Relaxed structures from a DFT study of Si on Sn's site in Zn2SnO4 (P4122)

They can include metastable forms and reference structures, such as a clean host or a free molecule. Learned potentials proposed many of the starting structures, and made any amorphous part.

A periodic cell (O64SiSn15Zn32, charge +2), relaxed in HSE06 with forces of up to 0.20 eV/Å left:
112
Lattice="6.133 6.133 -8.6148 6.133 -6.133 -8.6148 -6.133 6.133 -8.6148" pbc="T T T"
Zn 4.749 6.129 -23.71
O 4.547 3.198 -21.618
O 4.562 6.06 -21.61
Zn 6.136 4.759 -21.539
O 7.726 3.2 -21.442
Zn 4.574 7.673 -20.47
O 2.936 4.563 -19.483
Sn 7.591 3.067 -19.395
O 6.216 4.554 -19.436
O 6.195 1.574 -19.26
O 9.081 1.588 -19.285
O 2.923 7.721 -19.293
O 2.988 1.645 -19.042
Zn 4.582 4.6 -18.35
O 3.813 0.037 -17.262
O 7.66 0.107 -17.265
O 1.705 2.805 -17.265
O 7.726 2.953 -17.326
O 1.57 6.185 -17.28
O 1.597 9.056 -17.327
O 2.317 0.037 -17.2
O 10.736 0.108 -17.197
Sn 9.198 1.436 -17.231
Zn 6.21 1.565 -17.205
Si 3.065 1.732 -17.231
O 4.425 2.806 -17.197
O 4.559 6.185 -17.182
Sn 3.064 7.551 -17.232
Zn 1.548 4.6 -16.111
Zn 1.599 10.539 -16.035
O 3.141 1.646 -15.42
O 5.975 1.537 -15.202
O -0.066 1.574 -15.202
O 9.315 1.588 -15.177
O 3.207 7.721 -15.17
O 6.005 -1.521 -15.079
Sn -1.461 3.068 -15.066
Sn 4.637 3.068 -15.092
O 6.032 4.527 -15.066
Zn -1.389 6.147 -15.07
Zn 4.756 6.135 -15.071
O -0.066 7.712 -15.124
Sn -1.444 9.198 -15.066
O 3.224 -1.592 -14.95
O 9.335 -1.58 -14.995
Zn 4.633 0.021 -15.046
O -0.086 4.555 -15.026
O 3.194 4.562 -14.978
O -0.059 10.698 -15.047
Zn 1.552 1.555 -14.051
Zn 7.65 1.543 -14.015
Zn 1.557 7.674 -13.992
O 4.584 -2.929 -12.999
O 4.552 -0.061 -12.981
O -1.596 3.2 -13.019
O 4.524 3.183 -13.042
O 4.573 6.047 -12.957
Sn 3.078 -1.451 -12.895
Zn 6.13 -1.388 -12.927
Sn 9.203 -1.441 -12.94
O 1.589 -0.069 -12.906
O 7.69 -0.086 -12.89
Sn 3.059 4.692 -12.905
Zn 6.133 4.744 -12.92
Zn -0.006 4.758 -12.922
O -1.592 6.064 -12.941
O 1.568 6.061 -12.852
O 7.739 -2.951 -12.805
O 1.583 3.197 -12.844
O 7.679 3.204 -12.847
Zn 4.561 1.558 -11.834
Zn -1.556 7.688 -11.796
O 2.933 -1.578 -10.854
O -3.227 4.54 -10.898
O 2.927 4.553 -10.851
Sn 7.627 -3.063 -10.755
O 6.23 -1.606 -10.781
Zn 1.386 0.013 -10.777
Zn 7.507 0.001 -10.776
Sn 1.442 3.064 -10.78
Sn 7.557 3.055 -10.779
O 0.056 4.564 -10.8
O 6.258 4.611 -10.768
Zn 1.381 6.129 -10.752
O 0.063 1.579 -10.723
O 2.923 1.585 -10.678
O 6.195 1.569 -10.719
O 6.288 -4.596 -10.645
Zn -1.602 4.405 -9.812
Zn 4.576 -1.52 -9.685
Zn 4.593 4.579 -9.684
O 1.573 0.087 -8.672
O 1.577 2.939 -8.718
Zn 6.053 -4.568 -8.643
O 4.556 0.088 -8.56
Zn 0.001 1.38 -8.621
Zn 6.129 1.379 -8.611
Sn 3.064 1.46 -8.617
O 4.537 -3.18 -8.52
O -1.6 2.922 -8.519
O 4.553 2.938 -8.514
Zn 1.554 -1.52 -7.547
Zn 1.537 4.58 -7.548
O 3.208 1.585 -6.556
O -0.065 1.57 -6.513
Sn -1.427 3.056 -6.452
O 3.197 -1.577 -6.378
Zn 1.569 1.558 -5.399
Sn 3.052 -1.451 -4.338
O 1.579 -0.061 -4.252
Zn -1.52 1.543 -3.217
Zn 1.496 0.02 -2.187

A periodic cell (O64SiSn15Zn32), relaxed in HSE06:
112
Lattice="6.133 6.133 -8.6148 6.133 -6.133 -8.6148 -6.133 6.133 -8.6148" pbc="T T T"
Zn 4.734 6.13 -23.691
O 4.554 3.192 -21.621
O 4.556 6.052 -21.588
Sn 3.065 4.677 -21.533
Zn 6.14 4.755 -21.543
O 7.726 3.207 -21.448
Zn 4.572 7.685 -20.464
O 2.939 4.55 -19.472
Sn 7.588 3.067 -19.385
O 6.209 4.553 -19.425
O 6.225 1.571 -19.337
O 9.082 1.587 -19.293
Sn 1.5 3.042 -19.325
O 2.921 7.72 -19.293
O 2.998 1.579 -19.069
Zn 4.567 4.536 -18.295
O 7.688 0.082 -17.284
Zn 6.066 1.377 -17.269
O 1.743 2.822 -17.278
O 7.711 2.931 -17.329
O 1.577 6.201 -17.274
O 1.591 9.094 -17.322
O 10.71 0.082 -17.181
O 1.771 0.24 -17.231
O 4.361 0.239 -17.235
Zn 0.066 1.379 -17.195
Sn 9.199 1.442 -17.233
Si 3.066 1.468 -17.232
O 4.388 2.823 -17.189
O 4.554 6.202 -17.19
Zn 0.003 7.514 -17.226
Sn 3.065 7.585 -17.233
Zn 1.565 4.535 -16.17
Zn 7.676 4.577 -16.163
O 3.134 1.577 -15.394
O 6.016 1.558 -15.162
O 9.317 1.587 -15.173
O 3.212 7.72 -15.172
Zn 4.674 0.005 -15.143
O -0.094 1.571 -15.127
Sn 4.633 3.04 -15.143
Sn -1.457 3.069 -15.078
O 6.024 4.527 -15.069
Zn -1.385 6.136 -15.073
Zn 4.749 6.125 -15.084
O -0.069 7.704 -15.125
Sn -1.428 9.203 -15.074
O -0.058 10.705 -15.051
O 3.215 -1.58 -14.985
O 9.336 -1.59 -14.98
O 3.192 4.548 -14.993
O -0.077 4.554 -15.04
Zn 1.571 1.548 -14.07
Zn 7.643 1.543 -14.02
Zn 1.56 7.685 -14.001
O 4.518 3.168 -13.064
O 4.568 -2.931 -13.013
O 4.557 -0.067 -12.993
O -1.594 3.207 -13.017
O 4.568 6.045 -12.972
O -1.586 6.07 -12.953
Sn 3.074 -1.441 -12.924
Zn 6.131 -1.394 -12.914
O 1.585 -0.063 -12.897
O 7.698 -0.088 -12.878
Sn 3.067 4.678 -12.932
Zn 6.134 4.737 -12.937
Zn -0.008 4.755 -12.922
O 1.575 6.052 -12.877
O 7.746 -2.965 -12.788
O 1.579 3.193 -12.842
O 7.696 3.202 -12.836
Zn 4.569 1.551 -11.853
Zn -1.573 7.682 -11.779
O 2.939 -1.578 -10.867
O 2.929 4.542 -10.87
O -3.217 4.552 -10.866
O 6.24 -1.606 -10.781
Zn 1.385 0.003 -10.776
Zn 7.516 -0.008 -10.765
Sn 1.426 3.069 -10.774
Sn 7.564 3.064 -10.769
O 0.057 4.572 -10.8
O 6.221 4.58 -10.799
Zn 1.399 6.13 -10.774
O 6.25 -4.574 -10.688
O 0.068 1.57 -10.725
O 2.923 1.588 -10.679
O 6.199 1.57 -10.72
Zn 4.588 -1.556 -9.687
Zn 4.58 4.582 -9.69
Zn -1.597 4.663 -9.672
O 1.573 0.076 -8.668
O 1.582 2.933 -8.713
O 4.558 0.077 -8.567
Zn -0.003 1.381 -8.624
Sn 3.066 1.447 -8.618
O 4.554 -3.202 -8.521
O 4.55 2.933 -8.521
O -1.593 2.96 -8.528
Zn -4.537 4.664 -7.564
Zn 1.552 4.582 -7.545
O 3.21 1.587 -6.557
O -0.067 1.57 -6.516
Sn -1.431 3.066 -6.466
O 3.193 -1.578 -6.369
O -0.09 4.581 -6.436
Zn 1.564 1.55 -5.383
Sn 3.058 -1.441 -4.311
O 1.575 -0.067 -4.242
Zn -1.511 1.543 -3.216
Zn 1.455 0.003 -2.092

A periodic cell (O64SiSn15Zn32, charge +1, net moment 1 μB), relaxed in HSE06 with forces of up to 0.13 eV/Å left:
112
Lattice="6.133 6.133 -8.6148 6.133 -6.133 -8.6148 -6.133 6.133 -8.6148" pbc="T T T"
Zn 4.74 6.122 -23.697
O 4.552 3.189 -21.622
O 4.563 6.052 -21.598
Zn 6.14 4.748 -21.542
O 7.726 3.194 -21.442
Zn 4.575 7.676 -20.466
O 2.937 4.554 -19.48
Sn 7.588 3.061 -19.389
O 6.212 4.543 -19.428
O 6.207 1.561 -19.298
O 9.079 1.577 -19.287
O 2.922 7.721 -19.295
O 2.994 1.608 -19.072
Zn 4.571 4.567 -18.323
O 7.67 0.085 -17.277
O 4.224 0.204 -17.255
O 1.739 2.806 -17.272
O 7.709 2.922 -17.325
O 1.577 6.196 -17.28
O 1.596 9.087 -17.326
O 10.731 0.084 -17.192
O 1.911 0.205 -17.214
Zn 0.02 1.446 -17.224
Zn 6.115 1.446 -17.244
Sn 9.201 1.43 -17.234
Si 3.068 1.578 -17.233
O 4.397 2.806 -17.199
O 4.558 6.196 -17.188
Zn 0.001 7.511 -17.228
Sn 3.067 7.575 -17.234
Zn 1.563 4.567 -16.146
O 3.14 1.608 -15.395
O 6.001 1.547 -15.192
O -0.072 1.561 -15.17
O 9.322 1.576 -15.18
O 3.213 7.721 -15.173
O 6.028 -1.541 -15.062
Zn 4.652 0.011 -15.094
Sn -1.453 3.061 -15.08
Sn 4.635 3.053 -15.118
O 6.028 4.521 -15.072
Zn -1.382 6.132 -15.077
Zn 4.755 6.129 -15.081
O -0.067 7.702 -15.128
Sn -1.433 9.195 -15.076
O -0.057 10.698 -15.05
O 3.216 -1.582 -14.976
O 9.337 -1.592 -14.991
O -0.077 4.543 -15.041
O 3.197 4.553 -14.99
Zn 1.569 1.545 -14.058
Zn 7.649 1.535 -14.025
Zn 1.56 7.676 -14.003
O 4.526 3.172 -13.055
O 4.573 -2.936 -13.006
O 4.555 -0.067 -12.988
O -1.591 3.195 -13.027
O 4.573 6.043 -12.969
O -1.584 6.061 -12.956
Sn 3.074 -1.45 -12.913
Sn 9.202 -1.451 -12.935
Zn 6.13 -1.394 -12.921
O 1.586 -0.072 -12.897
O 7.695 -0.09 -12.884
Zn -0.005 4.749 -12.927
Sn 3.065 4.684 -12.921
Zn 6.138 4.738 -12.933
O 1.572 6.052 -12.87
O 7.741 -2.961 -12.8
O 1.583 3.19 -12.845
O 7.695 3.197 -12.848
Zn 4.567 1.551 -11.843
Zn -1.568 7.677 -11.795
O 2.938 -1.59 -10.861
O 2.93 4.54 -10.864
O -3.213 4.551 -10.879
O 6.24 -1.612 -10.782
Zn 1.384 0 -10.776
Zn 7.513 -0.004 -10.772
Sn 1.432 3.061 -10.776
Sn 7.567 3.062 -10.774
O 0.059 4.565 -10.804
O 6.239 4.591 -10.793
Zn 1.395 6.122 -10.772
O 6.267 -4.586 -10.662
Sn 7.633 -3.079 -10.738
O 0.068 1.568 -10.726
O 2.923 1.581 -10.68
O 6.203 1.571 -10.721
Zn 4.586 -1.547 -9.687
Zn -1.591 4.568 -9.728
Zn 4.59 4.571 -9.693
O 1.574 0.074 -8.672
O 1.583 2.928 -8.716
O 4.561 0.074 -8.567
Zn 0.002 1.378 -8.626
Sn 3.067 1.444 -8.618
O 4.56 -3.211 -8.53
O 4.553 2.928 -8.522
O -1.594 2.954 -8.527
Zn 1.55 -1.548 -7.553
Zn -4.54 4.569 -7.512
Zn 1.544 4.571 -7.546
O 3.213 1.581 -6.558
O -0.068 1.57 -6.518
Sn -1.431 3.062 -6.464
O 3.197 -1.591 -6.378
Zn 1.568 1.551 -5.396
Sn 3.061 -1.449 -4.326
O 1.58 -0.067 -4.251
Zn -1.514 1.535 -3.213
Zn 1.482 0.011 -2.145

A periodic cell (O64SiSn15Zn32, charge +2), relaxed in DD-RSH-CAM:
112
Lattice="6.133 6.133 -8.6148 6.133 -6.133 -8.6148 -6.133 6.133 -8.6148" pbc="T T T"
Zn 4.74 6.129 -23.709
O 4.539 3.202 -21.631
O 4.557 6.041 -21.608
Zn 6.139 4.748 -21.539
O 7.737 3.198 -21.434
Zn 4.579 7.663 -20.47
O 2.937 4.556 -19.491
Sn 7.601 3.071 -19.396
O 6.234 4.549 -19.436
O 6.216 1.584 -19.268
O 9.08 1.6 -19.274
O 2.922 7.731 -19.281
O 2.988 1.658 -19.032
Zn 4.587 4.61 -18.354
O 3.802 0.057 -17.26
O 7.668 0.124 -17.267
O 1.713 2.8 -17.275
O 7.735 2.955 -17.336
O 1.575 6.202 -17.278
O 1.605 9.053 -17.336
O 2.328 0.057 -17.202
O 10.727 0.124 -17.195
Sn 9.198 1.444 -17.231
Zn 6.217 1.582 -17.207
Si 3.065 1.736 -17.23
O 4.417 2.801 -17.188
O 4.554 6.202 -17.184
Sn 3.065 7.555 -17.231
Zn 1.543 4.61 -16.107
Zn 1.597 10.531 -16.028
O 3.142 1.658 -15.429
O 5.955 1.545 -15.204
O -0.086 1.584 -15.194
O 9.316 1.599 -15.188
O 3.208 7.73 -15.181
Sn -1.471 3.071 -15.066
Sn 4.627 3.072 -15.093
O 6.015 4.518 -15.07
Zn -1.402 6.147 -15.071
Zn 4.744 6.132 -15.073
O -0.082 7.717 -15.122
Sn -1.45 9.195 -15.072
O 9.34 -1.591 -14.982
Zn 4.627 0.018 -15.037
O -0.104 4.549 -15.026
O 3.192 4.555 -14.971
O -0.075 10.688 -15.045
O 3.223 -1.603 -14.94
Zn 7.646 1.534 -14.015
Zn 1.542 1.554 -14.05
Zn 1.551 7.663 -13.992
O 4.515 3.18 -13.051
O 4.573 -2.929 -13.009
O 4.545 -0.077 -12.979
O -1.607 3.198 -13.028
O 4.571 6.031 -12.958
Sn 3.075 -1.456 -12.895
Zn 6.129 -1.403 -12.923
Sn 9.2 -1.445 -12.937
O 1.595 -0.083 -12.907
O 7.693 -0.103 -12.889
Zn -0.009 4.748 -12.923
Sn 3.064 4.688 -12.91
Zn 6.134 4.73 -12.924
O 1.573 6.041 -12.854
O -1.598 6.05 -12.94
O 7.749 -2.953 -12.796
O 1.591 3.202 -12.831
O 7.689 3.204 -12.838
Zn 4.567 1.551 -11.831
Zn -1.546 7.687 -11.797
O 2.934 -1.586 -10.866
O -3.227 4.531 -10.907
O 2.923 4.542 -10.866
Sn 7.636 -3.061 -10.755
O 6.248 -1.615 -10.777
Zn 1.398 0.014 -10.776
Zn 7.518 -0.001 -10.774
Sn 1.447 3.062 -10.774
Sn 7.563 3.056 -10.779
O 0.072 4.555 -10.802
O 6.271 4.6 -10.769
Zn 1.39 6.129 -10.753
O 0.079 1.584 -10.725
O 2.922 1.595 -10.666
O 6.213 1.576 -10.719
O 6.308 -4.588 -10.642
Zn -1.6 4.398 -9.819
Zn 4.581 -1.511 -9.685
Zn 4.596 4.588 -9.686
O 1.58 0.105 -8.671
O 1.587 2.939 -8.724
Zn 6.046 -4.551 -8.64
O 4.55 0.105 -8.561
Zn 0.003 1.389 -8.622
Zn 6.127 1.389 -8.61
Sn 3.065 1.465 -8.616
O 4.528 -3.177 -8.511
O -1.607 2.92 -8.512
O 4.543 2.939 -8.508
Zn 1.549 -1.511 -7.547
Zn 1.534 4.588 -7.547
O 3.208 1.595 -6.566
O -0.083 1.576 -6.513
Sn -1.433 3.056 -6.454
O -0.141 4.6 -6.463
O 3.196 -1.586 -6.366
Zn 1.563 1.552 -5.401
Sn 3.054 -1.455 -4.337
O 1.585 -0.077 -4.253
Zn -1.516 1.535 -3.217
Zn 1.503 0.018 -2.196

A periodic cell (O64SiSn15Zn32), relaxed in DD-RSH-CAM with forces of up to 0.11 eV/Å left:
112
Lattice="6.133 6.133 -8.6148 6.133 -6.133 -8.6148 -6.133 6.133 -8.6148" pbc="T T T"
Zn 4.723 6.131 -23.692
O 4.547 3.193 -21.632
O 4.55 6.035 -21.587
Sn 3.066 4.668 -21.532
Zn 6.139 4.743 -21.542
O 7.734 3.206 -21.436
Zn 4.58 7.679 -20.463
O 2.942 4.543 -19.482
Sn 7.598 3.067 -19.384
O 6.227 4.548 -19.425
O 6.242 1.576 -19.337
O 9.082 1.594 -19.281
Sn 1.512 3.042 -19.323
O 2.922 7.728 -19.283
O 2.998 1.585 -19.061
Zn 4.571 4.544 -18.299
O 7.694 0.099 -17.283
Zn 6.063 1.391 -17.269
O 1.749 2.823 -17.286
O 7.72 2.932 -17.34
O 1.583 6.22 -17.273
O 1.6 9.092 -17.333
O 10.704 0.099 -17.182
O 1.774 0.252 -17.232
O 4.358 0.251 -17.234
Zn 0.069 1.392 -17.194
Si 3.067 1.472 -17.232
Sn 9.199 1.452 -17.233
O 4.382 2.825 -17.181
O 4.548 6.22 -17.191
Zn 0.002 7.526 -17.226
Sn 3.065 7.595 -17.234
Zn 1.561 4.543 -16.167
Zn 7.67 4.583 -16.164
O 3.134 1.584 -15.402
O 5.997 1.565 -15.162
O 9.317 1.594 -15.184
O 3.21 7.728 -15.183
Zn 4.662 0.006 -15.141
O -0.111 1.577 -15.127
Sn 4.621 3.04 -15.146
Sn -1.467 3.069 -15.079
O 6.005 4.521 -15.074
Zn -1.398 6.136 -15.074
Zn 4.736 6.126 -15.085
O -0.087 7.711 -15.124
Sn -1.439 9.203 -15.074
O -0.076 10.7 -15.05
O 3.216 -1.586 -14.973
O 9.335 -1.597 -14.969
O -0.094 4.548 -15.04
O 3.19 4.54 -14.983
Zn 1.56 1.542 -14.07
Zn 7.638 1.537 -14.021
Zn 1.553 7.679 -14.002
O 4.508 3.167 -13.076
O 4.56 -2.931 -13.025
O 4.551 -0.085 -12.988
O -1.602 3.206 -13.028
O 4.562 6.028 -12.972
O -1.59 6.052 -12.952
Sn 3.074 -1.451 -12.923
Zn 6.131 -1.406 -12.913
O 1.589 -0.082 -12.898
O 7.703 -0.106 -12.879
Zn -0.008 4.743 -12.922
Sn 3.067 4.669 -12.933
Zn 6.134 4.725 -12.938
O 1.581 6.035 -12.878
O 7.756 -2.967 -12.776
O 1.586 3.194 -12.831
O 7.704 3.203 -12.825
Zn 4.575 1.546 -11.854
Zn -1.562 7.675 -11.778
O 2.939 -1.586 -10.877
O -3.217 4.546 -10.878
O 2.929 4.536 -10.881
O 6.259 -1.611 -10.776
Zn 1.397 0.004 -10.776
Zn 7.529 -0.008 -10.765
Sn 1.437 3.069 -10.774
Sn 7.574 3.064 -10.768
O 0.076 4.567 -10.801
O 6.239 4.573 -10.797
Zn 1.41 6.131 -10.774
O 6.27 -4.568 -10.688
O 0.086 1.577 -10.726
O 2.924 1.596 -10.668
O 6.217 1.576 -10.721
Zn 4.594 -1.55 -9.686
Zn 4.586 4.588 -9.69
Zn -1.595 4.664 -9.679
O 1.579 0.094 -8.666
O 1.591 2.934 -8.724
O 4.553 0.095 -8.568
Zn -0.003 1.393 -8.624
Sn 3.066 1.457 -8.618
O 4.545 -3.201 -8.51
O 4.542 2.934 -8.51
O -1.602 2.959 -8.516
Zn -4.54 4.666 -7.557
Zn 1.546 4.588 -7.545
O 3.209 1.595 -6.568
O -0.085 1.576 -6.514
Sn -1.442 3.066 -6.466
O 3.193 -1.586 -6.359
O -0.107 4.574 -6.439
Zn 1.558 1.545 -5.383
Sn 3.059 -1.451 -4.313
O 1.581 -0.085 -4.247
Zn -1.505 1.537 -3.214
Zn 1.468 0.004 -2.094

A periodic cell (O64SiSn15Zn32, charge +1, net moment 1 μB), relaxed in DD-RSH-CAM with forces of up to 0.11 eV/Å left:
112
Lattice="6.133 6.133 -8.6148 6.133 -6.133 -8.6148 -6.133 6.133 -8.6148" pbc="T T T"
Zn 4.73 6.127 -23.7
O 4.543 3.194 -21.634
O 4.552 6.038 -21.598
Zn 6.137 4.741 -21.541
O 7.734 3.199 -21.434
Zn 4.578 7.671 -20.464
O 2.939 4.546 -19.487
Sn 1.512 3.05 -19.352
Sn 7.595 3.065 -19.392
O 6.227 4.544 -19.428
O 6.224 1.575 -19.301
O 9.077 1.592 -19.277
O 2.919 7.725 -19.282
O 2.992 1.614 -19.063
Zn 4.576 4.574 -18.324
O 7.674 0.107 -17.275
O 1.737 2.791 -17.283
O 7.718 2.933 -17.339
O 1.582 6.21 -17.278
O 1.599 9.076 -17.336
O 10.721 0.111 -17.193
O 1.956 0.191 -17.215
O 4.187 0.203 -17.244
Sn 9.193 1.442 -17.232
Zn 6.129 1.482 -17.241
Si 3.078 1.592 -17.233
O 4.394 2.809 -17.183
O 4.549 6.213 -17.189
Sn 3.066 7.581 -17.233
Zn 1.556 4.57 -16.142
Zn 1.591 10.673 -16.108
O 3.137 1.619 -15.403
O -0.092 1.575 -15.173
O 5.978 1.554 -15.192
O 9.319 1.592 -15.189
O 3.21 7.725 -15.184
Zn 4.636 0.009 -15.101
Sn -1.467 3.065 -15.073
Sn 4.622 3.051 -15.115
O 6.008 4.516 -15.074
Zn -1.398 6.137 -15.076
Zn 4.739 6.125 -15.08
O -0.086 7.71 -15.125
Sn -1.446 9.196 -15.075
O 3.214 -1.597 -14.961
O 9.337 -1.595 -14.978
O -0.097 4.543 -15.039
O 3.191 4.546 -14.979
O -0.078 10.691 -15.05
Zn 1.557 1.544 -14.06
Zn 7.639 1.532 -14.024
Zn 1.551 7.671 -14
O 4.512 3.173 -13.062
O 4.564 -2.934 -13.018
O 4.547 -0.084 -12.988
O -1.605 3.198 -13.032
O -1.593 6.046 -12.953
O 4.564 6.026 -12.965
Sn 3.074 -1.455 -12.913
Sn 9.199 -1.459 -12.932
Zn 6.128 -1.407 -12.922
O 1.589 -0.086 -12.901
O 7.698 -0.107 -12.886
Zn -0.008 4.74 -12.924
Sn 3.063 4.674 -12.92
Zn 6.133 4.724 -12.931
O 1.577 6.037 -12.869
O 7.751 -2.962 -12.789
O 1.585 3.195 -12.831
O 7.699 3.199 -12.833
Zn 4.569 1.545 -11.844
Zn -1.559 7.675 -11.792
O 2.936 -1.592 -10.874
O -3.219 4.54 -10.889
O 2.925 4.538 -10.874
O 6.256 -1.621 -10.776
Zn 1.395 0.005 -10.776
Zn 7.523 -0.008 -10.771
Sn 1.439 3.065 -10.775
Sn 7.571 3.06 -10.776
O 0.071 4.559 -10.8
O 6.254 4.584 -10.785
Zn 1.398 6.126 -10.767
O 6.286 -4.581 -10.657
O 0.083 1.576 -10.726
O 2.921 1.593 -10.668
O 6.217 1.574 -10.721
Zn 4.588 -1.535 -9.688
Zn -1.598 4.569 -9.726
Zn 4.591 4.583 -9.691
O 1.579 0.094 -8.67
O 1.588 2.933 -8.725
Zn 6.113 -4.626 -8.617
O 4.551 0.094 -8.568
Zn 0 1.391 -8.625
Zn 6.13 1.388 -8.612
Sn 3.064 1.458 -8.62
O 4.537 -3.196 -8.512
O -1.604 2.947 -8.515
O 4.541 2.933 -8.511
Zn 1.54 -1.538 -7.551
Zn 1.537 4.582 -7.546
O 3.208 1.592 -6.57
O -0.088 1.573 -6.516
Sn -1.442 3.06 -6.461
O 3.193 -1.592 -6.363
O -0.124 4.582 -6.45
Zn 1.56 1.545 -5.396
Sn 3.056 -1.457 -4.323
O 1.583 -0.084 -4.253
Zn -1.512 1.533 -3.214
Zn 1.492 0.01 -2.153
